Simulation summary

Ba2Rh5Ge4 [Fmmm], neutral Ba interstitial, 33-atom cell by HSE12s → density of states within about 0.4 eV of the Fermi level 0.274 states/eV per atom
AlB2-type B2Nb, Ba_Nb, 1 out of 8 by r2SCAN+SOC → density of states within about 0.4 eV of the Fermi level 0.327 states/eV per atom
La3YSb4 [Cmmm], neutral O interstitial, 32-atom cell by HISS → density of states within about 0.4 eV of the Fermi level 0.065 states/eV per atom
monoclinic C2TaTi [No. 10], substitutional vanadium on the titanium site (site 2 of 2), 1 out of 6 by DFT (PBEsol) → density of states within about 0.4 eV of the Fermi level 0.329 states/eV per atom
FeCo4Ni3 [Pm] by DFT (r2SCAN) → density of states within about 0.4 eV of the Fermi level 0.909 states/eV per atom, spin polarisation near the Fermi level -69.41 %, largest spin moment on one atom 2.913 μB
trigonal CMoNTa [No. 156] by DFT (PBEsol) → density of states within about 0.4 eV of the Fermi level 0.317 states/eV per atom
HfNbN2 [Pbcm], neutral Hf vacancy, 32-atom cell by DFT (r2SCAN) → density of states within about 0.4 eV of the Fermi level 0.323 states/eV per atom
tetragonal CuFe3Pt4 [No. 123], Mn_Fe (site 2 of 2), doped with 16.7% manganese by rMS-RPBEl → density of states within about 0.4 eV of the Fermi level 0.735 states/eV per atom, spin polarisation near the Fermi level -17.27 %, net spin moment of the cell 20.89 μB, largest spin moment on one atom 3.608 μB
Sr3Pt7Au2 [C2/m] by r2SCAN+SOC → density of states within about 0.4 eV of the Fermi level 0.504 states/eV per atom
tetragonal CdHf4Y4Zn7 [No. 139], two solute atoms near each other by hybrid DFT (HSE06) → density of states within about 0.4 eV of the Fermi level 0.475 states/eV per atom
Ti2Sn3SSe9 [P1], neutral Sn vacancy (site 2 of 3), 30-atom cell by r2SCAN+D3(BJ) → density of states within about 0.4 eV of the Fermi level 0.348 states/eV per atom
Ca2PtNiN [P4/mmm] by SG4 → density of states within about 0.4 eV of the Fermi level 0.396 states/eV per atom
triclinic AlGa5V4 [No. 1] by DFT (PBEsol) → density of states within about 0.4 eV of the Fermi level 0.511 states/eV per atom, energy of mixing from V2Al3 and V2Ga3 in the C2/m structure -1.493 meV/atom
AuAsTe [Pnma] by HISS → density of states within about 0.4 eV of the Fermi level 0.203 states/eV per atom
trigonal HfS6SnTa [No. 156], V_S (q = 0) (site 5 of 6), 36 atoms per supercell by vdW-DF-cx → density of states within about 0.4 eV of the Fermi level 0.188 states/eV per atom
A-site-ordered perovskite CaO12Pd3V4, Ta_V, 1 out of 8 by WC → density of states within about 0.4 eV of the Fermi level 0.426 states/eV per atom, spin polarisation near the Fermi level 57.98 %, net spin moment of the cell 7.778 μB, largest spin moment on one atom 1.076 μB
cubic Co7Ge6Ti4 [No. 229], W_Ti, 1 out of 8 by N12 → density of states within about 0.4 eV of the Fermi level 0.942 states/eV per atom, spin polarisation near the Fermi level 2.11 %, net spin moment of the cell 1.835 μB, largest spin moment on one atom 0.288 μB
In2GaTe2Se [I4mm], neutral Se-on-Te antisite (next to 1 Ga and 5 In), 30-atom cell by hybrid DFT (HSE06) → density of states within about 0.4 eV of the Fermi level 0.381 states/eV per atom
tetragonal NiPt2Y3 [No. 123] by HISS → density of states within about 0.4 eV of the Fermi level 0.452 states/eV per atom, shear modulus (Hill average) 44.18 GPa, Young's modulus (Hill average) 116.4 GPa, elastic constant C11 182.1 GPa, elastic constant C12 65.03 GPa, elastic constant C13 69.82 GPa
rhombohedral Ni3VZr2 [No. 166], Zr_V (q = 0), 24 atoms per supercell by DFT-LDA → density of states within about 0.4 eV of the Fermi level 1.209 states/eV per atom
trigonal Al6Ir3Rh [No. 156], Rh_Al (q = 0) (site 5 of 6), 30 atoms per supercell by DFT (PBEsol) → density of states within about 0.4 eV of the Fermi level 0.490 states/eV per atom
tetragonal GePd5Sn [No. 123], V_Pd (q = 0) (11-fold site), 28 atoms per supercell by DFT (r2SCAN) → density of states within about 0.4 eV of the Fermi level 0.238 states/eV per atom
La2Au7Al3 [P2/m], neutral Au vacancy (site 5 of 5), 24-atom cell by mBEEF → density of states within about 0.4 eV of the Fermi level 0.469 states/eV per atom
YMo2Si2C [P4/mmm] by SG4 → density of states within about 0.4 eV of the Fermi level 0.547 states/eV per atom
Pt2In3 [P-3m1] by r2SCAN+SOC → density of states within about 0.4 eV of the Fermi level 0.229 states/eV per atom
bcc Ta, Hf_Ta, 1 out of 32 by DFT (PBEsol) → density of states within about 0.4 eV of the Fermi level 1.296 states/eV per atom
cubic CuPt7 [No. 225] by r2SCAN+rVV10 → density of states within about 0.4 eV of the Fermi level 1.092 states/eV per atom
tetragonal BiP2Sr4 [No. 122], Pb_Bi, 1 out of 4 by DFT (r2SCAN) → density of states within about 0.4 eV of the Fermi level 0.592 states/eV per atom
tetragonal LaRhSn3 [No. 107], V_Sn (q = 0) (9-fold site), 25 atoms per supercell by DFT (PBEsol) → density of states within about 0.4 eV of the Fermi level 0.409 states/eV per atom
Sr3PdP4 [Immm], Ca substituting for Sr (8-fold site), 1 in 12 by r2SCAN+SOC → density of states within about 0.4 eV of the Fermi level 0.257 states/eV per atom
trigonal HfSe5Te5Ti4 [No. 156] by r2SCAN-L → density of states within about 0.4 eV of the Fermi level 0.463 states/eV per atom
tetragonal AgCu4Ge3La2 [No. 115], V_La (q = 0), 30 atoms per supercell by HSEsol → density of states within about 0.4 eV of the Fermi level 0.306 states/eV per atom